First-principles data

1. hexagonal NbCrSe4 [No. 187]: rev-vdW-DF2 (remark: doubtful) density of electronic states g(E) within roughly 0.2 eV on either side of the Fermi level 0.502 states/eV per atom